crystal  space group  case  functional  remark  result
an isolated pair of neutral Cu and Ag atoms  -  lowest electronic state found, spin-unrestricted  scalar-relativistic LDA  unlike r2SCAN's  number of unpaired electrons (n_α − n_β) at r = 0.3 Å 2; number of unpaired electrons (n_α − n_β) at r = 1 Å 0.00
a-TiO2 slab with 4.1 surface OH per nm²  -  reaction O-H* + Ru(EtCp)2 → O-Ru(EtCp)* + EtCpH (Ru(EtCp)2 = bis(ethylcyclopentadienyl)ruthenium) at a full inhibitor layer of bis(dimethylamino)dimethylsilane (bound by SiMe2(NMe2)2 + H* → SiC4H12N* + C2H7N; 2.0 per nm²), 1.46 nm² surface unit cell, gas-phase pressure of 10 Pa  transition-state theory on HSE06-D3(BJ)//r²SCAN+rVV10  not checked against measurements; no saddle was found; one patch of a glass that a learned potential made; the products lie above the transition state; with estimated vibrations  log10 of the reaction probability per surface collision at 250 °C -19.4
gas-phase ion-pair formation e⁻ + Se(NEtMe)(OH) → Se(OH)⁻ + NEtMe⁺ (rearranged) + e⁻  -  -  r²SCAN-D4//ωB97X-D3(BJ)  not checked against measurements  thermochemical threshold at 0 K 5.74 eV
molybdenum in place of an nickel atom in amorphous Ni55W45  -  arithmetic mean over sites  RPBE on r²SCAN geometries  not checked against measurements; a learned potential made the glass; only 2 sites gave a value; sites were chosen for an easy hop of the host's atom  E_b(solute–V_Ni), neighbouring pair, positive for attraction 0.00 eV
Ta2Si (ditantalum silicide)  No. 140  substitutional Ta on the Si sublattice paired with a single Si vacancy  DFT (PBEsol)  not checked against measurements  association energy (energy released on pairing) for Si vacancy and Ta on Si's site 0.89 eV
bare Cu(111) following chlorine adsorption, 1.5 × 10¹⁴ cm⁻² Cl added  -  reaction HCl(g) → Cl(surface) + 1/2 H2(g), 0.66 nm² slab cell  r²SCAN+rVV10  this method missed its lab check  coverage-averaged reaction energy, 0 → this coverage -1.34 eV
monoclinic (P21/c) ZrO2 with Ga on 12.5% of the cation sites and F on 6.25% of the anion sites  -  stress-free, one quasi-random Zr28Ga4O60F4 cell  DFT (LDA)  -  average low-frequency dielectric constant at constant strain 18.7; lowest principal clamped static permittivity ε^S 16.6; intermediate principal static κ at fixed strain 19.3; highest principal static k value at fixed strain 20.1
Al2O3/As-terminated GaAs(001)  -  As atom (bonded to 1 Al at 2.41 Å, 2 Ga at 2.51 to 2.53 Å and 1 As at 2.53 Å; 1.1 Å into the GaAs from the interface) in a stack  PBEsol ΔSCF on HSE06 geometries  atoms' shifts narrowly missed their lab check; one small model of the interface  ΔE_B(As 3d) referenced to the average line position inside the GaAs 0.38 eV; As 3d BE shift due to initial-state effects, relative to the average BE inside the GaAs 0.32 eV; final-state term of ΔE_B(As 3d) relative to the mean line in the GaAs interior 0.06 eV
baddeleyite-type hafnium dioxide  -  substitutional Ru impurity at the Hf site (Ru_{Hf}), charge +1, spin 3/2, about C1 symmetry, nucleus: Ru with 6 O at 1.87 to 2.06 Å, part of the defect and with the most spin  hybrid DFT (HSE06)  -  spin density integrated over the atom's Voronoi cell 2.163 electrons; site-projected net spin of s character (PAW sphere) 0.009 electrons; l = 1 component of the spin population in the atom's PAW sphere 0.010 electrons; d contribution to the site's PAW-sphere spin magnetisation 2.107 electrons; atomic f spin population ρ_f (PAW sphere) 0.001 electrons
beta-trisilicon tetranitride  -  interstitial C atom (C_{i}), N↑ − N↓ equivalent to 1 μB at q = -3 and 0 μB at q = -4, higher-lying local minimum at q = -3  hybrid DFT (HSE06)  one charge is never the lowest (negative U); the same atoms are lower as another defect; an unsure charge correction; such barriers missed their lab check, and real ones can be far lower  electron capture barrier E_b (classical, CCD, initial charge state q = -3) 0.01 eV; nonradiative electron capture barrier in the Marcus approximation, charge state -3 before capture 0.03 eV; E_b (Marcus), hole capture, q = -4 1.23 eV
amorphous SiO2 surface with OH at an areal density of 4.1 nm⁻²  -  surface O atom (bonded to H and Si, and to Hf of the adsorbate; 0.3 Å below the adsorbate-free surface's top heavy atom) beside the adsorbed product of the step (O)2HfCl2* + H2O → (O)2HfCl(OH)* + HCl (earlier: HfCl4 binds at O-H and loses Cl as HCl, then the grafted group loses Cl as HCl to another O-H), areal coverage of 0.69 per square nanometer  r²SCAN ΔSCF on r²SCAN+rVV10 geometries  its lab check passed, but had no case like this; one small patch, and a learned potential made the glass; the surface is metastable, as it has a lower form; the product may have lower forms  O 1s core-level binding energy (CLBE, from the surface's pre-adsorption vacuum level, aligned to one measured peak) 539.84 eV; O 1s BE shift from the substrate signal 1.63 eV; O 1s core-level shift excluding final-state screening, relative to the same line of the substrate 1.37 eV; final-state component of the O 1s CLS (referenced to the substrate line) 0.26 eV
fcc Rh(111) / δ-Ni2Si(010) junction  -  layers listed bottom to top, 11:2 commensurate supercell, up to 1.7% strain, close-packed directions misaligned by 1° between successive crystals  DFT (r2SCAN)  this method missed its lab check; an idealized interface; it has moments that may be an artifact  work of adhesion of Ni2Si on Rh 4.16 J/m^2
surface reaction H2(ad) → 2 H(ad) on Mo(110) with coadsorbed cyclopentadienyl at 1.7 nm⁻²  -  slab cell with a surface area of 1.75 nm²  RPBE//rev-vdW-DF2  not checked against measurements  ΔE_r (each adsorbed species calculated separately) -0.77 eV
EtOH adsorbed on Si(110), with one H on each top Si atom  -  coverage 0.80 per nm², intact  r²SCAN+rVV10  not checked against measurements  E_ad (negative values indicate attraction to the surface) -0.26 eV
amorphous Ga2O3  -  O atom (bonded to 3 Ga; 3.30 Å from the defect) at an O vacancy (charge 0; the missing O was bonded to 3 Ga; nearest metals Ga at 1.4 Å, Ga at 1.6 Å, Ga at 2.1 Å, Ga at 3.0 Å and Ga at 3.4 Å)  DFT (r2SCAN)  such values missed their lab check; a learned potential made the glass  C_Q (e²qQ/h) of ¹⁷O 6.22 MHz; electric field gradient asymmetry parameter 0.35
gas-phase dissociative ionization e⁻ + Cu(nacnac)(CO) → Cu(nacnac)⁺ + CO + 2 e⁻  -  nacnac: N,N'-dimethyl-2,4-pentanediiminato  B2GP-PLYP-D3(BJ)//ωB97X-D3(BJ)  not checked against measurements; spin-contaminated  thermochemical threshold at 0 K 8.42 eV
reaction Rh(MeCp)(chd)(g) + 1/4 CH3CH2OH(g) → Rh(s) + C6H6(g) + 1/4 CH2CO(g) + 3 C2H2(g) + 2 H2(g)  -  chd: 1,3-cyclohexadiene  ωB97M(2) with measured sublimation enthalpies  the same calculation in ωB97M-V missed its lab check  ΔH_r at 298 K 6.86 eV
(110) face of bare tungsten  -  ordered monolayer of the thiol C4H10S (R-SH → RS* + ½ H2, R = butyl), packing density 3.54 molecules/nm², 1 per supercell  rev-vdW-DF2  this kind of calculation missed its lab check  d_SAM (top uncoated-surface atom to top adsorbate atom, excl. H) 5.2 angstrom
InGaZnO4 (indium gallium zinc oxide)  No. 10  Ga vacancy (V_{Ga}), no cation disorder, net spin moment per supercell 1 μB in charge state -2 and 0 μB in charge state -3  hybrid DFT (HSE06)  one charge is never the lowest (negative U); the same atoms are lower as another defect; such energies were too low in their lab check  vertical luminescence energy for conduction-band electron capture, initial defect charge -2 0.11 eV; vertical photoionization energy for electron emission from charge state -3 2.18 eV; vertical emission energy for radiative hole capture at charge state -3 0.84 eV; vertical excitation energy from the VBM to the defect level, initial charge state -2 2.91 eV
amorphous In-Ga-Zn-O (In:Ga:Zn = 1:1:2)  -  O atom (neighbours Ga at 1.92 Å (which has 5 O), Zn at 2.04 Å (4 O), Zn at 2.14 Å (4 O), In at 2.19 Å (6 O); 2.29 Å from the defect) at an O vacancy holding one H (charge +1; as H on metal; the missing O was bonded to 1 In, 1 Ga and 2 Zn; nearest metals Zn at 1.6 Å, In at 2.0 Å, Ga at 2.5 Å, Zn at 3.1 Å and Zn at 3.3 Å)  LAK on r²SCAN geometries  such values missed their lab check; a learned potential made the glass; includes a lasting rearrangement of the glass  C_Q (e²qQ/h) of ¹⁷O -1.81 MHz; electric field gradient asymmetry parameter 0.27
Ta (tantalum metal)  No. 229  freestanding 1.81 nm (111) film, 19 monolayers  RPBE on rescaled r²SCAN geometries  this method missed its lab check on elements' work functions  electron work function 3.62 eV
reaction CH2NH* → CH2* + NH* on Si/Ti-terminated C54-TiSi2(131) (axes a < b < c)  -  -  rev-vdW-DF2  not checked against measurements  ΔE_r (each adsorbed species calculated separately) -1.03 eV
clean TiN(100) vs. amorphous Si3N4 (4.3 NH2/nm², 4.3 NH/nm²)  -  initial uptake of bis(cyclopentadienyl)ruthenium after the inhibitor 3-hexyne (100 Pa; a layer with a one-molecule gap in each cell wherever it stays), 10 Pa precursor partial pressure  transition-state theory on rev-vdW-DF2//r²SCAN+rVV10 (no better than guessing on published processes)  this method missed its lab check on sticking probabilities; first steps on ideal surfaces, not a film's selectivity; one patch of a glass that a learned potential made; the limits are for a further step that takes 1 s or no time; the slab has a lower form; this approach missed its lab check on selectivity; uptake on TiN(100) is rough  lower limit of lg(r_TiN(100)/r_Si3N4) at 150 °C 11.9; lower limit of lg(r_TiN(100)/r_Si3N4) at 250 °C 9.8; lower limit of lg(r_TiN(100)/r_Si3N4) at 350 °C 7.1; upper limit of lg(R_TiN(100)/R_Si3N4) at T = 150 °C 16.9; upper limit of lg(R_TiN(100)/R_Si3N4) at T = 250 °C 13.9; upper limit of lg(R_TiN(100)/R_Si3N4) at T = 350 °C 9.6
Li_i in amorphous La2O3  -  q = +1, ensemble mean over amorphous models, lowest-energy site in each  DFT (r2SCAN)  a learned potential made the glass  net Bader charge of Li 0.88 e; N↑ − N↓ 0 Bohr magnetons
fragmentation of gaseous Te(NCO)2 into Te(NCO) and NCO⁻ upon electron capture  -  -  r²SCAN-D4//ωB97X-D3(BJ)  not checked against measurements  thermochemical threshold at 0 K -0.95 eV
isolated system of one neutral barium atom and one neutral mercury atom  -  state: lowest found, energy reference: free atoms  scalar-relativistic PBE0  not checked against measurements  interaction energy at a separation of 0.4 Å 9308.2 eV; interaction energy at a separation of 0.45 Å 6529.9 eV; interaction energy at a separation of 0.5 Å 4738.6 eV; interaction energy at a separation of 0.6 Å 2639.4 eV; interaction energy at a separation of 0.7 Å 1528.6 eV; interaction energy at a separation of 0.8 Å 932.1 eV
Si antisite (Ni site, 0.5 Å below the surface) in Ni/Si-terminated NiSi(111)  -  unit cell with b < a < c  BEEF-vdW on rescaled rev-vdW-DF2 geometries  the same calculation in rev-vdW-DF2 missed its lab check on pure metals; a host atom moved far off its site  energy to replace one nickel atom with silicon, using solid silicon and ferromagnetic solid nickel as reservoirs 0.85 eV; energy of the impurity at this site relative to the same kind of site 4.0 Å deep (negative means more stable here) -1.43 eV
reaction C6H6* → cyclo[CCHCHCHCHCH]* + H* on Si-terminated tetragonal MoSi2(112) precovered with 16.9 Si per nm²  -  slab cell with a surface area of 1.24 nm²  harmonic transition-state theory on optB88-vdW//rev-vdW-DF2  the same calculation in rev-vdW-DF2 missed its lab check on clean surfaces' barriers; the surface itself rearranges; the layer rearranges into a lower form than its reference; the layer has a lower arrangement that the search missed; counts from the reactant's rearranged layer; the top may be too high, as its layer is in a higher form than the reactant's  log10 of the forward rate coefficient in s⁻¹ at 200 °C -2.7; log10 of the forward rate coefficient in s⁻¹ at 300 °C -0.1; log10 of the forward rate coefficient in s⁻¹ at 400 °C 1.7; log10 of the site-normalized backward rate constant in s⁻¹ at unit coverages, 300 °C -8.5
clean Si(001)-2×1 at an in-plane strain of +1.5%  -  reaction Al (second layer) + Si (top layer) → Al (top layer) + Si (second layer) (direct exchange between the top two layers; the two bonded atoms swap places directly, with no adatom or vacancy to help), in-plane supercell area 2.44 nm²  r²SCAN+rVV10  not checked against measurements; a bare dimer is flat rather than buckled in some state; on this stretched face a flat dimer may be lower  barrier height 1.69 eV; reverse activation barrier E_a(rev) 2.10 eV
Ru(0001)-(1×1)-H with H in all fcc hollows  -  surface Ru atom (bonded to 4 H and 9 Ru; 0.1 Å above the adsorbate-free surface's top heavy atom) beside reacted Br2 (split into 2 × Br (on Ru)), areal coverage of 0.99 per square nanometer  RPBE ΔSCF on r²SCAN+rVV10 geometries  other products may be lower  Ru 3d5/2 binding energy (referenced to the Fermi level, calibrated to one measured line) 279.97 eV; Ru 3d5/2 BE shift from the substrate signal -0.02 eV
single Si vacancy at the Si-terminated PdSi(100) surface (MnP type)  -  bulk-truncated surface  DFT (PBEsol)  the same calculation in r2SCAN missed its lab check on pure metals' adatoms; another, rearranged cut of this plane is lower; this ideal face wouldn't be stable in equilibrium  migration barrier parallel to [010] 0.61 eV; diffusion activation energy Q = E_f + E_m along [010], stoichiometric crystal at 300 °C 0.84 eV; ΔE_mig (∥ [010], relative to lowest metastable state on path) 0.61 eV
4H-carborundum  No. 186  substitutional Na impurity at the Si site (Na_{Si}), 4H, Si(k) site, q = -3, defect concentration 1×10²⁰ cm⁻³, free-carrier scattering neglected  r²SCAN + T-matrix and Boltzmann transport  this method missed its lab check on dopants that give free carriers; the defect's scattering is probably a little low  average inverse relaxation time for phonon-defect scattering at 2 THz 0.25 ns⁻¹; average inverse relaxation time for phonon-defect scattering at 3 THz 1.3 ns⁻¹; average inverse relaxation time for phonon-defect scattering at 4 THz 5.3 ns⁻¹; average inverse relaxation time for phonon-defect scattering at 6 THz 230 ns⁻¹; average inverse relaxation time for phonon-defect scattering at 8 THz 110 ns⁻¹; average inverse relaxation time for phonon-defect scattering at 12 THz 100 ns⁻¹